Calculated properties

When the reaction Si-H* + AlMe2(OiPr) → Si-AlMe(OiPr)* + CH4 (ligand exchange on a hydrogen-ended surface) on Si(111) with a monolayer of hydrogen (one H bound to each top Si) (lateral cell size 1.15 nm²) is calculated with r2SCAN+rVV10 (remark: not checked against measurements), the pre-reaction adsorption energy (negative = energetically favorable) is -0.49 eV, the energy of the separated products relative to the separated reactants is -0.71 eV, the ΔE (separated reactants → adsorbed products, before desorption) is -0.88 eV and the energy cost of releasing the product molecule from the surface into the gas phase is 0.17 eV.
We ran optB88-vdW//rev-vdW-DF2 on star-C4 adsorbed on Si-terminated tetragonal MoSi2(112) (star-C4: three bare carbon atoms around a fourth) (remark: the same calculation in rev-vdW-DF2 missed its lab check; the surface itself rearranges) and found that its formation energy referenced to gas-phase CH4 and H2 is 7.64 eV.
When a single F-for-O substitution in an amorphous oxide with cation composition In:Ga:Zn = 2:3:1 (O site originally coordinated by Ga (1.87 Å) and two In (2.12, 2.14 Å), EF at the CBM, referenced to ½F2 and ½O2) is calculated with HSE06 (relaxed in HSE06) (remark: a learned potential made the glass; not checked against measurements; one site in one model), the formation energy in charge state +1 is -1.06 eV.
When the initial uptake of bis(ethylcyclopentadienyl)ruthenium after the inhibitor acetylacetone (enol) (100 Pa; a layer with a one-molecule gap in each cell wherever it stays) on pristine Ru(0001) against hydroxylated m-ZrO2(-111) carrying 4.5 μ-OH per nm² (precursor pressure of 10 Pa) is calculated with transition-state theory on optB88-vdW//r2SCAN+rVV10 (no better than guessing on published processes) (remark: r2SCAN+rVV10 missed its lab check on sticking probabilities; first steps on ideal surfaces, not a film's selectivity; this approach missed its lab check on selectivity; uptake on Ru(0001) may be too high; uptake on ZrO2 may be too low), the base-10 logarithm of the uptake rate on Ru(0001) relative to ZrO2 at 150 °C is 15.5, the base-10 logarithm of the uptake rate on Ru(0001) relative to ZrO2 at 250 °C is 13.0 and the base-10 logarithm of the uptake rate on Ru(0001) relative to ZrO2 at 350 °C is 11.0.
We ran HSE06 on r2SCAN+rVV10 geometries on rock salt Al0.67Sc0.33N with La on 16.7% of the cation sites (stress-free, one quasi-random Al24Sc16La8N48 cell) (remark: the same calculation in r2SCAN+rVV10 missed its lab check) and found that its energy relative to the wurtzite phase is 219.2 meV per formula unit.
We ran r²SCAN on a Zn atom (bonded to 3 O and 1 H; to 4 O without the defect; 1.93 Å from the defect) at an O vacancy holding one H (charge +1; as H on metal; the missing O was bonded to 1 Ga and 3 Zn; nearest metals Ga at 1.8 Å, Zn at 1.9 Å, Zn at 2.9 Å, Zn at 3.1 Å and Ga at 3.3 Å) in amorphous InGaZnO4 cooled from the melt at 3 K/ps (remark: not checked against measurements; a learned potential made the glass; includes a lasting rearrangement of the glass; without the cell's charged background, about 0.2 eV higher per unit of positive charge; with the core hole its sign may differ) and found that its Zn 1s XPS binding energy shift (initial-state approximation) referenced to the mean of all Zn sites in the defect-free film is 0.82 eV and its ΔEB(Zn 1s, initial state) with respect to the same site in the defect-free cell is 0.51 eV.
When the gas-phase reaction Hf(MeCp)2Me(OMe) → Hf(MeCp)2(OMe) + Me is calculated with a collision-limit estimate on ωB97M-V//PBE0-D3(BJ) (remark: not checked against measurements), the upper bound on log10(k∞/s⁻¹) at 200 °C is -12.1, the upper bound on log10(k∞/s⁻¹) at 300 °C is -6.8 and the upper bound on log10(k∞/s⁻¹) at 400 °C is -3.1.
We ran rev-vdW-DF2//r2SCAN+rVV10 on the removal of one surface atom as InCl3(g) on Cl-covered InP(110) at a coverage of 12.2 Cl atoms/nm², starting from the clean surface (A = 1.47 nm² per surface cell) (remark: not checked against measurements; a rebuilt layer, which a real surface needn't reach; an upper bound) and found that its energy of removal at the most favourable site found, using surface ligands where any are needed is 1.47 eV.